Q: What does r2SCAN give for (0001) cleavage with H occupying interstitial sites on the fracture plane in CSi in P6_3mc, No. 186 (4H polytype, 12.2 H per nm² or 1 per primitive cell of the plane, neutral cell, cut between atomic planes 1.89 Å apart, with Si outermost on one side and C on the other) (remark: not checked against measurements; may depend on the slab's thickness; the guests by themselves already part the crystal)?
A: The change in relaxed cleavage energy per hydrogen atom (energy of segregation from the crystal to the cleaved surface, negative means embrittlement) is -3.50 eV, the relative change in relaxed cleavage energy compared with the pristine crystal is -98.0 % and the energy per unit cross-sectional area to cleave into two relaxed surfaces is 0.139 J/m^2.

Task: estimate the HSE06 on r2SCAN geometries result for Br replacing O at the I2 fault, (0001) plane, in ZnO (zinc oxide) in P6_3mc, No. 186 (charge +1) (remark: not checked against measurements).
Answer: dopant segregation energy at the site closest to the fault plane, taken from the side of the polar fault with the lower dopant energy, negative values meaning segregation is favored -0.051 eV and dopant segregation energy at the most favorable site near the fault, taken from the side of the polar fault with the lower dopant energy, negative values meaning segregation is favored -0.051 eV

Task: estimate the r2SCAN+rVV10 result for a full inhibitor layer of aniline (bound by aniline → C6H6N* + H*, opening a bond of the surface) on a-SiO2 in the dried state (surface concentration of free OH: 1.4/nm²) with Si sites that are strained and exposed (1.45 nm² cell, 1.4 molecules per nm²) (remark: this method missed its lab check on layers' densities and losses; one more molecule would fit; one patch of a glass that a learned potential made; sensitive to the site; the slab has a lower form).
Answer: mean per-molecule reaction energy (ΔE) -2.21 eV

Task: estimate the rev-vdW-DF2 result for CN(ads) on Cu(111) (0.9 nm² cell).
Answer: work function of the adsorbate-covered surface at 8.9 per nm² 8.46 eV, Δq_Bader per adsorbate (mean, negative for electron gain) at 8.9 nm⁻² -0.47 e, work function of the adsorbate-covered surface at 10.0 per nm² 8.68 eV and Δq_Bader per adsorbate (mean, negative for electron gain) at 10.0 nm⁻² -0.46 e

Task: estimate the LAK ΔSCF on r2SCAN geometries result for an O atom (neighbours Ga at 1.83 Å (which has 4 O), In at 2.18 Å (6 O), In at 2.21 Å (6 O); 3.71 Å from the defect) at an O vacancy holding one H (charge -1; as H on metal; the missing O was bonded to 1 In and 2 Ga; nearest metals Ga at 1.5 Å, Zn at 1.6 Å, Zn at 2.3 Å, Ga at 2.5 Å and Ga at 3.0 Å) in InGaZnO4 (amorphous) (remark: not checked against measurements; a learned potential made the glass; metals trap two of the electrons, and in HSE06 such forms are almost never as stable as charge +1; without the cell's charged background, about 0.2 eV higher per unit of positive charge).
Answer: O 1s core-level shift (CLS) from the mean O binding energy in the pristine film -0.08 eV

Task: estimate the HSE06 result for BaAl2Si2 in Cmcm (r2SCAN structure, axes a < c < b).
Answer: ρλ along the a axis at constant λ 48.0 ×10⁻¹⁶ Ω m², ρ₀λ product along b (constant mean free path approximation) 57.3 ×10⁻¹⁶ Ω m², ρ₀λ product along c (constant mean free path approximation) 101 ×10⁻¹⁶ Ω m² and ρ·λ (constant-MFP model, with ρ taken as 3/Tr σ) 62.3 ×10⁻¹⁶ Ω m²

Q: What does rev-vdW-DF2//r2SCAN+rVV10 give for the reaction O(surface) + 1/2 S2(g) → S(surface) + 1/2 O2(g) on rearranged form of bare β-Ga2O3(010), after replacing 2.9 O per nm² by S (1.37 nm² cell) (remark: not checked against measurements)?
A: The average ΔE of reaction over the coverage range from zero to the present coverage is 0.46 eV.

Task: estimate the scalar-relativistic r2SCAN result for a pair of neutral Sb and I atoms in vacuum (lowest electronic state found, head-on collision, by centre-of-mass energy) (remark: not checked against measurements).
Answer: closest-approach distance at 1000 eV 0.743 angstrom and closest-approach distance at 3000 eV 0.534 angstrom

Task: estimate the HSE06 result for interstitial K in Si2ON2 in Cmc21.
Answer: minimum K–O interatomic distance in charge state +1 2.40 angstrom

Q: What does HISS give for the As_N defect in β-N4Si3 in P6_3/m, No. 176 (on the N site with 3 Si neighbours at a mean 1.74 Å, net spin 0 μB at charge 0 and 1 μB at charge -1) (remark: one charge is never the lowest (negative U); from an extrapolated curve; such barriers missed their lab check, and real ones can be far lower)?
A: The electron capture barrier Eb (classical, CCD, initial charge state q = 0) is 0.15 eV, the Marcus barrier for electron capture in charge state 0 is 0.17 eV and the activation barrier for capture of a hole at charge -1, Marcus model is 2.05 eV.

Task: estimate the ωB97M-V//ωB97X-D3(BJ) result for the dissociation of gas-phase ReCl2⁺ into ReCl⁺ and Cl (remark: not checked against measurements).
Answer: dissociation energy at 0 K 3.51 eV

Task: estimate the ωB97M-V/SMD//B3LYP-D4 with 12 explicit outer waters result for the monocation [Mg(C2H3O2)(H2O)5]⁺ in water solution (octahedral, singlet, ligand bound by 1 carboxyl O; ligand, in any protonation state: acetate).
Answer: total IAO charge of the explicit outer hydration shell 0.32 e

Q: What does RPBE//rev-vdW-DF2 give for the reaction Ir(cod)* → Ir* + cod* on Si-terminated IrSi(011) (axes b < a < c) (cod: 1,5-cyclooctadiene) (remark: only an estimate, as no saddle converged)?
A: The Ea from the adsorbed reactant is 2.24 eV.

Task: estimate the PBEsol with a finer k-mesh on r2SCAN+rVV10 geometries result for a short-circuited TiC(111)/Al0.67Sc0.33N(0001)/TiC(111) capacitor with a wurtzite film and Ti-terminated electrodes (8 cation planes thick, ordered alloy with zigzag chains of the rarer cation, rock-salt TiC strained to fit the film, abrupt single-domain model) (remark: the same calculation in r2SCAN+rVV10 missed its lab check; the electrode is strained by up to 7.1%; a band edge is near the Fermi level in r2SCAN+rVV10, so carriers may spill into the film; includes any change in the interface's bonding).
Answer: ΔφBn on switching P from pointing toward the electrode to pointing away from it 0.39 eV

Task: estimate the r2SCAN+rVV10 result for the initially bare anatase TiO2(101) surface at an adsorbed HBr coverage of 3.4 nm⁻² (1.16 nm² cell).
Answer: shift of the vacuum level from the unmodified surface, relative to the potential deep in the slab 0.75 eV

Q: What does harmonic transition-state theory on optB88-vdW//rev-vdW-DF2 give for SiClI* → SiCl* + I* on Si-terminated TiSi(210) (b < c < a) (remark: the same calculation in rev-vdW-DF2 missed its lab check on barriers)?
A: The 200 °C forward rate constant, log10(k/s⁻¹) is 11.7, the 300 °C forward rate constant, log10(k/s⁻¹) is 11.8, the 400 °C forward rate constant, log10(k/s⁻¹) is 11.9 and the log₁₀(k_−1/s⁻¹), reverse step, per site with θ = 1 for each reacting adsorbate, T = 300 °C is 12.6.